Relaxed structures from a DFT study of interstitial O near the interface of Al2O3 on GaN(0001)

They can include metastable forms and reference structures, such as a clean host or a free molecule. Learned potentials proposed many of the starting structures, and made any amorphous part.

A periodic cell (Al52Ga75H4N75O80, charge -2), relaxed in r2SCAN:
286
Lattice="11.4785 0 0 -0.4415 11.47 0 -0.3313 -0.3754 23.6772" pbc="T T T"
N 3.459 0.911 0.023
N 5.634 3.262 0.028
N 7.895 5.5 0.047
N 0.822 10.103 0.043
N 8.781 2.463 0.126
N 10.991 4.795 0.119
N 3.925 9.359 0.129
N 6.562 0.182 0.228
N 0.365 1.694 0.208
N 2.535 3.995 0.166
N 4.809 6.276 0.235
N 7.001 8.562 0.151
N 1.714 7.066 0.267
N 10.081 7.841 0.285
N 9.183 10.891 0.259
Ga 5.188 1.502 0.683
Ga 2.184 2.194 0.731
Ga 7.39 3.744 0.679
Ga 2.585 10.627 0.707
Ga 8.328 0.73 0.829
Ga 10.513 3.019 0.762
Ga 4.332 4.481 0.764
Ga 1.252 5.255 0.814
Ga 9.612 6.011 0.782
Ga 6.596 6.762 0.777
Ga 3.516 7.584 0.801
Ga 0.381 8.371 0.809
Ga 5.676 9.825 0.778
Ga 10.994 11.341 0.779
Ga 8.714 9.091 0.865
N 5.203 1.448 2.685
N 2.122 2.2 2.71
N 10.516 2.978 2.727
N 7.414 3.734 2.694
N 4.321 4.494 2.745
N 9.627 6.02 2.749
N 5.659 9.858 2.742
N 2.559 10.623 2.702
N 10.962 11.379 2.738
N 8.301 0.693 2.769
N 1.236 5.271 2.766
N 6.554 6.793 2.75
N 3.452 7.57 2.759
N 0.367 8.335 2.762
N 8.737 9.096 2.801
Ga 3.446 0.932 3.339
Ga 5.654 3.221 3.337
Ga 4.777 6.28 3.35
Ga 6.519 0.183 3.352
Ga 0.361 1.699 3.357
Ga 8.738 2.485 3.362
Ga 2.559 3.981 3.362
Ga 10.951 4.755 3.383
Ga 7.857 5.504 3.361
Ga 1.687 7.053 3.383
Ga 10.072 7.808 3.371
Ga 6.966 8.578 3.39
Ga 3.883 9.361 3.357
Ga 0.811 10.116 3.379
Ga 9.189 10.887 3.384
N 6.513 0.179 5.314
N 3.422 0.933 5.311
N 0.339 1.692 5.322
N 8.731 2.466 5.329
N 5.64 3.222 5.31
N 2.537 3.984 5.33
N 10.934 4.748 5.343
N 7.843 5.514 5.321
N 4.757 6.289 5.318
N 1.662 7.043 5.339
N 10.055 7.805 5.331
N 6.958 8.588 5.344
N 3.865 9.356 5.321
N 0.78 10.104 5.334
N 9.174 10.88 5.342
Ga 5.184 1.443 5.948
Ga 4.311 4.5 5.929
Ga 6.525 6.795 5.949
Ga 3.429 7.566 5.943
Ga 11.382 -0.089 5.973
Ga 8.276 0.679 5.958
Ga 2.099 2.201 5.964
Ga 10.497 2.962 5.971
Ga 7.399 3.736 5.957
Ga 1.218 5.261 5.978
Ga 9.602 6.023 5.961
Ga 0.337 8.318 5.968
Ga 8.736 9.087 5.962
Ga 5.628 9.87 5.955
Ga 2.539 10.624 5.963
N -0.103 -0.104 7.928
N 8.258 0.666 7.919
N 5.156 1.443 7.905
N 2.075 2.201 7.931
N 10.486 2.948 7.933
N 7.386 3.735 7.916
N 4.295 4.506 7.884
N 1.193 5.256 7.948
N 9.579 6.013 7.912
N 6.522 6.809 7.902
N 3.408 7.568 7.896
N 0.322 8.301 7.92
N 8.736 9.081 7.915
N 5.609 9.883 7.907
N 2.511 10.621 7.916
Ga 8.709 2.447 8.545
Ga 5.608 3.224 8.518
Ga 2.542 3.984 8.542
Ga 4.748 6.299 8.495
Ga 6.949 8.615 8.519
Ga 3.843 9.355 8.535
Ga 6.481 0.194 8.579
Ga 3.396 0.926 8.566
Ga 0.318 1.664 8.593
Ga 10.882 4.746 8.57
Ga 7.821 5.522 8.572
Ga 1.654 7.051 8.566
Ga 10.041 7.779 8.575
Ga 0.759 10.069 8.587
Ga 9.162 10.871 8.555
N 4.751 6.318 10.421
N 6.433 0.243 10.548
N 3.35 0.922 10.524
N 8.696 2.444 10.489
N 5.586 3.231 10.46
N 2.56 3.986 10.509
N 10.838 4.737 10.53
N 7.777 5.515 10.541
N 1.667 7.028 10.534
N 10.028 7.739 10.518
N 6.936 8.67 10.45
N 3.819 9.367 10.473
N 0.749 10.004 10.537
N 9.162 10.876 10.492
N 0.296 1.63 10.575
Ga 1.177 5.235 11.038
Ga 2.056 2.215 11.148
Ga 10.446 2.928 11.119
Ga 7.35 3.703 11.073
Ga 4.339 4.558 11.071
Ga 6.483 6.869 11.089
Ga 3.444 7.582 11.093
Ga 8.732 9.093 11.072
Ga 5.576 9.909 11.117
Ga 8.248 0.654 11.183
Ga 5.07 1.508 11.186
Ga 2.481 10.59 11.161
Ga -0.563 11.268 11.236
Ga 9.515 6.011 11.294
Ga 0.3 8.215 11.257
H 8.323 0.587 12.717
O 0.955 5.072 12.831
O 6.562 7.406 12.839
O 7.251 3.258 12.908
O 4.818 4.784 12.906
O 3.829 7.518 12.893
O 9.014 8.948 12.885
O 5.217 9.991 12.931
O 4.604 2.002 12.992
O 1.789 2.427 12.994
O 10.382 2.947 13.044
O -0.357 10.753 13.018
O 2.464 10.806 13.016
O 9.016 6.092 13.135
O 0.181 7.83 13.108
Al 8.112 7.663 13.702
Al 8.75 2.882 13.838
Al 5.576 3.348 13.759
Al 0.506 3.59 13.793
Al 4.067 6.082 13.891
Al 5.253 8.389 13.863
Al 10.515 9.189 13.998
Al 3.996 10.821 14.027
Al 0.829 6.397 14.128
Al 3.058 2.2 14.237
Al 1.025 11.152 14.214
O 2.529 5.764 14.642
O 8.599 1.368 14.775
O -0.294 4.941 14.84
Al 9.387 5.721 14.927
O 6.893 8.671 14.871
O 5.517 0.426 15.003
O 4.079 3.485 15.002
O 5.129 6.872 14.999
O 9.467 7.646 15.047
O 4.067 9.342 15.042
O 3.068 0.578 15.084
O 0.374 0.901 15.058
O 8.867 4.02 15.115
O 0.588 9.662 15.068
O 9.373 10.261 15.159
Al 10.119 0.497 15.349
O 1.59 3.125 15.358
O 6.46 3.074 15.368
Al 7.008 1.119 15.624
O 7.543 5.983 15.745
O 0.429 7.032 15.737
Al 2.641 4.55 15.943
Al 7.913 9.666 15.95
Al 6.452 7.341 16.155
Al 7.587 4.279 16.369
Al 0.8 8.568 16.419
Al 4.45 0.645 16.505
Al 0.618 1.94 16.636
Al -0.014 5.175 16.627
O 7.227 11.123 16.596
Al 5.02 3.403 16.709
Al 3.846 9.029 16.758
O 10.339 1.28 16.879
O 9.85 5.862 16.9
Al 9.547 7.614 17.016
O 7.917 8.32 17.109
O 6.162 1.488 17.197
O 3.821 4.649 17.226
O 1.589 5.294 17.192
O 3.865 2.125 17.263
O 5.226 7.999 17.348
O 2.3 8.406 17.288
O -0.147 3.467 17.414
O 10.765 8.877 17.373
O 6.238 4.396 17.539
O 3.977 10.667 17.484
O 8.672 3.852 17.773
Al 9.707 2.481 17.994
O 1.479 1.409 18.098
Al 7.129 0.418 18.156
Al 2.772 5.36 18.594
Al 9.124 5.343 18.744
O 8.518 1.246 18.762
Al 3.436 2.429 18.966
O 9.692 7.152 18.969
Al 10.326 9.37 19.04
Al 5.08 7.606 19.083
O 1.997 10.162 19.117
O 2.214 3.726 19.29
Al 5.887 4.669 19.276
O 4.549 5.952 19.297
O 8.7 10.131 19.338
O 5.864 10.809 19.266
O -0.582 11.044 19.311
Al 1.553 0.148 19.361
Al 0.399 3.456 19.352
O 10.794 4.945 19.435
O 1.659 6.628 19.386
Al 3.803 10.61 19.386
O 10.635 2.188 19.52
Al 1.988 8.433 19.483
O 3.84 8.71 19.605
Al 9.883 0.519 19.662
O 3.403 0.83 19.743
O 4.932 3.206 19.692
O 7.588 5.194 19.757
Al -0.137 6.678 19.807
Al 7.091 9.687 19.818
O 6.54 8.056 19.91
O 0.13 8.517 19.94
O 1.5 -0.089 21.308
O 0.593 3.596 21.314
O 3.896 10.648 21.346
O 9.347 0.63 21.406
O 6.767 2.107 21.424
O 5.814 4.804 21.516
O 10.817 6.321 21.543
O 1.98 8.611 21.465
Al 5.261 2.956 21.568
O 9.016 3.856 21.597
Al 7.638 5.133 21.645
O 2.977 5.228 21.598
O 7.274 9.742 21.604
Al 3.174 0.551 21.702
O 3.47 2.381 21.693
O 8.064 6.923 21.745
O 10.088 9.265 21.728
Al 0.534 9.654 21.728
O 4.887 7.618 21.778
Al 8.397 2.14 21.906
Al 2.271 3.71 21.932
Al 10.672 4.515 21.89
Al 6.662 8.058 21.864
Al 3.64 8.961 21.878
Al 4.464 5.9 22.028
Al 9.677 7.535 22.126
Al 8.798 10.465 22.103
H 6.249 -0.206 22.882
H 0.056 1.289 22.863
H 1.416 6.695 22.921

A periodic cell (Al52Ga75H4N75O80), relaxed in HSE06:
286
Lattice="11.4785 0 0 -0.4415 11.47 0 -0.3313 -0.3754 23.6772" pbc="T T T"
N 7.859 5.498 0.046
N 0.792 10.088 0.041
N 8.739 2.456 0.124
N 2.529 4.01 0.084
N 10.953 4.786 0.128
N 6.534 0.175 0.238
N 0.333 1.69 0.199
N 4.744 6.267 0.164
N 6.957 8.556 0.159
N 3.896 9.365 0.177
N 1.679 7.065 0.261
N 10.04 7.833 0.308
N 9.151 10.889 0.297
Ga 5.153 1.486 0.671
Ga 2.155 2.199 0.703
Ga 7.354 3.74 0.675
Ga 2.541 10.629 0.739
Ga 10.474 3.013 0.775
Ga 4.31 4.476 0.755
Ga 1.222 5.246 0.803
Ga 9.575 6.003 0.807
Ga 6.55 6.751 0.771
Ga 3.478 7.576 0.817
Ga 0.339 8.361 0.84
Ga 5.658 9.829 0.822
Ga 10.965 11.338 0.801
Ga 8.295 0.731 0.857
Ga 8.678 9.084 0.893
N 5.18 1.452 2.664
N 2.109 2.212 2.675
N 10.499 2.981 2.727
N 7.39 3.737 2.676
N 4.303 4.5 2.717
N 1.225 5.271 2.747
N 6.525 6.793 2.733
N 2.537 10.63 2.707
N 10.952 11.382 2.744
N 8.284 0.699 2.784
N 9.608 6.021 2.758
N 3.434 7.57 2.756
N 0.35 8.338 2.776
N 8.718 9.096 2.814
N 5.642 9.861 2.761
Ga 3.427 0.944 3.34
Ga 5.635 3.225 3.333
Ga 6.501 0.192 3.365
Ga 0.35 1.706 3.359
Ga 8.722 2.495 3.368
Ga 2.545 3.986 3.363
Ga 10.939 4.758 3.391
Ga 7.835 5.507 3.362
Ga 4.759 6.282 3.362
Ga 1.67 7.052 3.396
Ga 10.054 7.809 3.393
Ga 6.95 8.575 3.405
Ga 3.863 9.365 3.371
Ga 0.793 10.12 3.404
Ga 9.177 10.89 3.397
N 6.512 0.192 5.316
N 3.416 0.948 5.301
N 0.344 1.705 5.317
N 8.735 2.485 5.324
N 5.636 3.238 5.295
N 2.536 3.997 5.324
N 10.94 4.762 5.345
N 7.842 5.528 5.315
N 4.754 6.3 5.317
N 1.661 7.054 5.346
N 10.058 7.817 5.344
N 6.961 8.595 5.349
N 3.86 9.366 5.325
N 0.781 10.116 5.348
N 9.183 10.889 5.345
Ga 8.288 0.694 5.947
Ga 5.178 1.46 5.94
Ga 4.309 4.512 5.934
Ga 11.388 -0.072 5.99
Ga 2.099 2.215 5.973
Ga 10.505 2.975 5.976
Ga 7.4 3.75 5.951
Ga 1.221 5.274 5.992
Ga 9.604 6.034 5.968
Ga 6.524 6.804 5.955
Ga 3.428 7.577 5.956
Ga 0.34 8.331 5.989
Ga 8.74 9.101 5.972
Ga 5.629 9.877 5.954
Ga 2.54 10.641 5.974
N -0.078 -0.076 7.947
N 8.297 0.688 7.895
N 5.165 1.467 7.886
N 2.09 2.223 7.935
N 10.515 2.969 7.936
N 7.404 3.755 7.902
N 4.305 4.528 7.884
N 9.596 6.035 7.919
N 6.532 6.824 7.903
N 3.425 7.589 7.909
N 0.342 8.327 7.944
N 8.757 9.102 7.924
N 5.628 9.89 7.903
N 2.528 10.647 7.925
N 1.213 5.282 7.965
Ga 6.516 0.221 8.512
Ga 8.732 2.47 8.529
Ga 5.628 3.246 8.503
Ga 4.763 6.316 8.504
Ga 6.973 8.624 8.516
Ga 3.856 9.381 8.537
Ga 3.412 0.954 8.578
Ga 0.346 1.69 8.625
Ga 2.559 3.999 8.555
Ga 10.9 4.766 8.575
Ga 7.835 5.54 8.566
Ga 1.675 7.077 8.585
Ga 10.059 7.801 8.587
Ga 0.783 10.099 8.609
Ga 9.189 10.894 8.564
N 6.506 0.274 10.444
N 5.621 3.26 10.435
N 4.778 6.337 10.438
N 3.387 0.964 10.536
N 8.733 2.479 10.463
N 2.585 4.009 10.522
N 10.869 4.767 10.538
N 7.799 5.547 10.532
N 10.061 7.769 10.541
N 6.978 8.678 10.457
N 3.848 9.405 10.484
N 9.21 10.902 10.509
N 0.344 1.668 10.626
N 1.708 7.07 10.572
N 0.791 10.044 10.571
Ga 1.209 5.264 11.027
Ga 5.633 9.971 11.006
Ga 8.283 0.695 11.15
Ga 5.163 1.508 11.124
Ga 10.463 2.958 11.129
Ga 7.382 3.729 11.062
Ga 4.372 4.564 11.064
Ga 6.51 6.89 11.097
Ga 3.499 7.62 11.105
Ga 8.768 9.128 11.089
Ga 2.109 2.252 11.228
Ga 2.521 10.648 11.196
Ga -0.08 -0.165 11.27
Ga 9.531 6.031 11.276
Ga 0.329 8.262 11.26
H 8.319 0.653 12.69
O 0.992 5.153 12.83
O 5.358 10.175 12.825
O 7.293 3.33 12.878
O 4.799 4.71 12.923
O 6.567 7.421 12.883
O 4.017 7.568 12.913
O 9.039 8.989 12.923
O 4.92 1.712 12.954
O 1.828 2.564 13.083
O 10.364 3.022 13.057
O 9 6.119 13.124
O -0.28 10.789 13.07
O 2.536 10.91 13.068
O 0.193 7.932 13.157
Al 8.159 7.67 13.692
Al 5.334 8.62 13.718
Al 5.591 3.196 13.759
Al 0.446 3.701 13.762
Al 8.712 2.891 13.878
Al 4.124 6.07 13.86
Al 4.167 11.146 13.861
Al 10.572 9.287 14.016
Al 0.824 6.495 14.06
Al 1.122 11.203 14.288
Al 2.713 2.466 14.637
O 2.511 6.115 14.594
O 8.642 1.329 14.761
O -0.333 5.172 14.77
Al 9.333 5.72 14.913
O 6.86 8.597 14.902
O 4.278 9.518 14.914
O 4.121 3.491 15.014
O 5.538 0.498 15.099
O 9.5 7.603 15.075
O 0.386 0.843 15.152
O 3.019 0.795 15.207
O 8.945 4.01 15.181
O 0.679 9.725 15.189
O 9.411 10.239 15.206
O 6.641 2.97 15.254
Al 10.123 0.495 15.371
O 1.237 3.234 15.421
O 4.832 6.6 15.414
Al 7.039 1.18 15.646
O 7.505 5.929 15.717
O 0.562 7.243 15.857
Al 7.939 9.612 15.96
Al 6.45 7.287 16.183
Al 7.468 4.205 16.318
Al 2.98 6.494 16.27
Al 4.506 0.861 16.543
Al -0.067 4.873 16.51
Al 4.097 9.232 16.614
O 7.265 11.084 16.585
Al 0.577 1.924 16.669
Al 4.42 3.91 16.737
O 1.118 6.218 16.719
Al 0.976 8.939 16.736
O 2.691 8.184 16.778
O 10.296 1.398 16.868
O 9.908 5.804 16.93
Al 9.61 7.573 16.984
O 7.962 8.248 17.096
O 6.178 1.451 17.261
O 3.825 2.354 17.331
O 5.968 4.473 17.421
O 3.31 5.161 17.412
O 5.338 8.132 17.374
O 10.76 8.85 17.419
O 3.98 10.776 17.481
O -0.048 3.492 17.572
O 8.558 3.83 17.774
Al 7.167 0.359 18.112
O 1.502 1.336 18.081
Al 9.589 2.453 18.064
O 1.529 9.776 18.402
Al 9.105 5.343 18.704
O 8.507 1.187 18.796
Al 3.339 2.328 19.03
O 9.688 7.149 18.985
Al 1.547 -0.08 19.145
Al 5.056 7.705 19.078
Al 10.295 9.317 19.07
Al 5.904 4.646 19.238
O 2.134 3.664 19.348
Al 2.922 5.322 19.324
O 5.917 10.78 19.271
O -0.623 11.013 19.294
Al 0.315 3.448 19.437
O 4.647 6.028 19.415
O 1.63 6.63 19.402
O 8.697 10.103 19.367
Al 4.099 10.647 19.377
O 10.579 2.169 19.547
O 10.713 4.926 19.518
O 3.727 8.82 19.456
O 3.388 0.588 19.599
Al 1.912 8.436 19.619
Al 9.874 0.484 19.703
O 4.822 3.274 19.704
O 7.561 5.187 19.72
Al -0.221 6.654 19.844
Al 7.128 9.67 19.876
O 6.489 8.09 19.953
O 0.079 8.488 20.078
O 1.583 -0.317 21.115
O 0.547 3.612 21.338
O 3.041 5.14 21.283
O 3.969 10.62 21.334
O 9.322 0.616 21.432
O 6.734 2.089 21.368
O 3.395 2.278 21.536
O 5.808 4.782 21.527
O 2.017 8.62 21.455
Al 5.246 2.943 21.576
O 8.964 3.847 21.604
O 10.777 6.322 21.583
O 7.249 9.747 21.645
Al 3.146 0.444 21.669
Al 7.611 5.128 21.654
O 8.018 6.92 21.739
O 4.823 7.641 21.75
O 10.029 9.258 21.773
Al 0.467 9.577 21.762
Al 8.349 2.126 21.914
Al 2.245 3.65 21.872
Al 10.607 4.517 21.915
Al 6.625 8.064 21.899
Al 4.47 5.897 21.975
Al 3.642 8.993 21.991
Al 9.621 7.528 22.162
Al 8.765 10.467 22.157
H 6.24 -0.23 22.896
H -0.022 1.297 22.858
H 1.341 6.721 22.921
N 3.084 0.516 23.65
N 5.254 2.87 23.655

A periodic cell (Al52Ga75H4N75O80, charge -1, net moment 1 μB), relaxed in HSE06:
286
Lattice="11.4785 0 0 -0.4415 11.47 0 -0.3313 -0.3754 23.6772" pbc="T T T"
N 7.862 5.492 0.046
N 0.793 10.084 0.032
N 8.741 2.45 0.116
N 2.529 3.998 0.09
N 10.956 4.78 0.109
N 6.539 0.17 0.234
N 0.337 1.683 0.193
N 4.75 6.261 0.153
N 1.686 7.059 0.249
N 6.964 8.55 0.153
N 3.904 9.362 0.172
N 10.047 7.826 0.291
N 9.153 10.881 0.286
Ga 5.156 1.479 0.669
Ga 2.159 2.188 0.702
Ga 7.356 3.733 0.668
Ga 4.313 4.471 0.747
Ga 2.545 10.621 0.73
Ga 8.301 0.726 0.849
Ga 10.477 3.009 0.761
Ga 1.222 5.24 0.791
Ga 9.582 5.997 0.792
Ga 6.554 6.746 0.762
Ga 3.486 7.571 0.802
Ga 0.344 8.355 0.825
Ga 5.666 9.824 0.815
Ga 10.967 11.332 0.789
Ga 8.686 9.075 0.88
N 5.187 1.447 2.663
N 2.116 2.206 2.674
N 10.507 2.977 2.716
N 7.398 3.732 2.673
N 4.31 4.496 2.712
N 1.231 5.268 2.737
N 9.617 6.017 2.747
N 6.532 6.791 2.726
N 3.442 7.567 2.745
N 2.544 10.627 2.702
N 10.957 11.379 2.736
N 8.291 0.695 2.777
N 0.358 8.336 2.763
N 8.727 9.093 2.805
N 5.65 9.859 2.756
Ga 3.434 0.94 3.34
Ga 5.642 3.221 3.329
Ga 6.509 0.189 3.362
Ga 0.357 1.703 3.355
Ga 8.731 2.49 3.363
Ga 2.552 3.983 3.355
Ga 10.947 4.754 3.381
Ga 7.844 5.504 3.351
Ga 4.765 6.279 3.353
Ga 1.678 7.049 3.385
Ga 10.063 7.805 3.382
Ga 6.958 8.572 3.397
Ga 3.871 9.361 3.364
Ga 0.8 10.118 3.396
Ga 9.184 10.887 3.392
N 6.522 0.191 5.312
N 3.428 0.948 5.301
N 0.355 1.705 5.314
N 8.747 2.481 5.319
N 5.646 3.235 5.292
N 2.545 3.995 5.314
N 10.95 4.759 5.335
N 7.855 5.527 5.304
N 4.763 6.3 5.308
N 1.671 7.052 5.335
N 10.07 7.816 5.333
N 6.971 8.597 5.34
N 3.87 9.367 5.317
N 0.791 10.117 5.341
N 9.192 10.891 5.34
Ga 5.19 1.458 5.947
Ga 7.412 3.749 5.943
Ga 4.317 4.511 5.928
Ga 6.536 6.804 5.945
Ga -0.08 -0.071 5.988
Ga 8.294 0.692 5.952
Ga 2.111 2.216 5.975
Ga 10.516 2.975 5.976
Ga 1.232 5.272 5.986
Ga 9.618 6.032 5.96
Ga 3.438 7.578 5.951
Ga 0.352 8.331 5.981
Ga 8.752 9.1 5.964
Ga 5.638 9.878 5.953
Ga 2.552 10.641 5.974
N -0.062 -0.071 7.943
N 8.3 0.687 7.902
N 5.181 1.466 7.893
N 2.106 2.228 7.935
N 10.528 2.971 7.935
N 7.421 3.756 7.888
N 4.315 4.53 7.872
N 9.617 6.035 7.907
N 6.549 6.827 7.887
N 3.435 7.592 7.899
N 0.356 8.332 7.932
N 8.774 9.106 7.911
N 5.638 9.894 7.898
N 2.544 10.651 7.922
N 1.226 5.281 7.954
Ga 6.52 0.215 8.544
Ga 8.745 2.472 8.531
Ga 5.643 3.254 8.497
Ga 4.778 6.318 8.493
Ga 6.987 8.63 8.506
Ga 3.87 9.381 8.544
Ga 3.425 0.958 8.59
Ga 0.362 1.697 8.631
Ga 2.572 4.006 8.565
Ga 10.919 4.769 8.583
Ga 7.853 5.542 8.552
Ga 1.685 7.075 8.578
Ga 10.075 7.802 8.578
Ga 0.801 10.102 8.608
Ga 9.203 10.897 8.561
N 5.644 3.28 10.415
N 4.798 6.344 10.414
N 7.004 8.686 10.434
N 6.501 0.258 10.486
N 3.398 0.971 10.546
N 8.749 2.48 10.464
N 2.599 4.024 10.531
N 10.893 4.771 10.548
N 7.827 5.55 10.506
N 1.71 7.069 10.549
N 10.081 7.771 10.524
N 3.859 9.401 10.486
N 9.229 10.911 10.501
N 0.364 1.681 10.626
N 0.814 10.052 10.566
Ga 5.171 1.54 11.148
Ga 10.48 2.963 11.143
Ga 7.401 3.741 11.053
Ga 4.393 4.578 11.075
Ga 1.225 5.277 11.064
Ga 6.535 6.889 11.07
Ga 3.5 7.606 11.098
Ga 8.79 9.131 11.075
Ga 5.646 9.934 11.057
Ga 8.294 0.694 11.15
Ga 2.131 2.268 11.248
Ga 2.545 10.652 11.211
Ga -0.057 -0.152 11.26
Ga 9.548 6.037 11.274
Ga 0.347 8.268 11.252
H 8.337 0.657 12.689
O 6.634 7.414 12.824
O 4.886 1.916 12.912
O 7.329 3.395 12.875
O 4.787 4.762 12.918
O 1.023 5.202 12.88
O 3.907 7.49 12.891
O 9.11 9.008 12.897
O 5.355 9.976 12.875
O 1.83 2.598 13.094
O 10.378 3.051 13.063
O 9.032 6.127 13.11
O 0.23 7.97 13.141
O -0.227 10.831 13.053
O 2.581 10.906 13.097
Al 5.607 3.293 13.743
Al 8.197 7.709 13.664
Al 0.452 3.737 13.807
Al 5.325 8.358 13.816
Al 8.723 2.902 13.878
Al 4.054 6.048 13.929
Al 4.191 10.852 13.919
Al 10.641 9.329 13.996
Al 0.812 6.54 14.126
Al 1.583 -0.182 14.3
Al 2.74 2.522 14.64
O 8.628 1.328 14.738
O -0.346 5.188 14.82
O 2.499 6.064 14.774
Al 9.29 5.719 14.912
O 6.964 8.633 14.855
O 5.479 0.455 15.017
O 4.122 3.598 15.022
O 5.131 6.862 15.035
O 4.233 9.394 14.969
O 0.342 0.904 15.107
O 9.477 7.582 15.077
O 6.637 2.96 15.232
O 8.965 3.988 15.203
O 0.711 9.826 15.209
O 9.454 10.241 15.179
O 2.951 0.857 15.257
Al 10.105 0.498 15.36
O 1.254 3.242 15.446
Al 6.991 1.153 15.578
O 7.507 5.891 15.719
O 0.574 7.41 15.731
Al 7.987 9.619 15.934
Al 6.523 7.318 16.127
Al 7.462 4.181 16.328
Al 4.46 0.834 16.5
Al 2.392 6.429 16.499
O 7.266 11.082 16.532
Al -0.215 4.859 16.574
Al 0.561 1.912 16.653
Al 0.931 8.949 16.726
Al 4.053 9.119 16.665
Al 4.379 3.951 16.754
O 10.288 1.296 16.902
O 2.621 8.133 16.935
O 9.768 5.793 16.955
Al 9.615 7.574 16.973
O 7.971 8.267 17.094
O 6.134 1.403 17.196
O 0.886 5.984 17.245
O 3.815 2.364 17.303
O 5.948 4.467 17.418
O 3.326 5.221 17.446
O 5.34 8.043 17.353
O 10.733 8.874 17.424
O 3.957 10.733 17.446
O -0.183 3.41 17.558
O 8.52 3.787 17.795
Al 7.154 0.345 18.059
O 1.487 1.361 18.105
Al 9.591 2.426 18.05
O 1.524 9.806 18.431
Al 9.081 5.336 18.704
O 8.476 1.167 18.784
Al 3.295 2.315 18.985
O 9.705 7.153 19.007
Al 5.064 7.669 19.062
Al 10.28 9.29 19.089
Al 1.523 -0.073 19.163
Al 5.895 4.627 19.232
O 5.905 10.772 19.231
O 2.109 3.661 19.329
Al 4.085 10.642 19.34
O -0.639 10.996 19.324
Al 0.291 3.414 19.423
Al 2.924 5.309 19.353
O 3.751 8.813 19.447
O 8.682 10.092 19.375
O 10.696 4.9 19.529
O 4.657 6.008 19.475
O 1.69 6.639 19.535
O 3.386 0.589 19.587
O 10.548 2.144 19.569
Al 1.929 8.447 19.615
Al 9.844 0.463 19.691
O 4.798 3.263 19.695
O 7.546 5.184 19.722
Al -0.185 6.633 19.816
O 6.488 8.083 19.948
Al 7.106 9.672 19.865
O 0.092 8.482 20.081
O 1.577 -0.295 21.126
O 0.545 3.582 21.337
O 3.052 5.096 21.304
O 3.979 10.626 21.322
O 9.299 0.603 21.428
O 6.722 2.076 21.368
O 5.813 4.756 21.539
O 2.03 8.657 21.455
O 3.397 2.265 21.552
Al 5.232 2.931 21.562
O 8.955 3.838 21.601
Al 7.608 5.118 21.649
O 10.791 6.31 21.571
O 7.23 9.744 21.638
Al 3.153 0.439 21.66
O 8.019 6.91 21.736
Al 0.469 9.581 21.743
O 4.827 7.637 21.757
O 10.023 9.25 21.761
Al 8.342 2.116 21.901
Al 2.239 3.623 21.879
Al 10.608 4.508 21.882
Al 6.627 8.056 21.887
Al 4.478 5.886 21.953
Al 3.656 9.001 21.982
Al 9.632 7.514 22.137
Al 8.755 10.454 22.143
H 6.242 -0.232 22.892
H -0.012 1.291 22.851
H 1.344 6.712 22.908
N 3.09 0.507 23.651
N 5.256 2.861 23.658
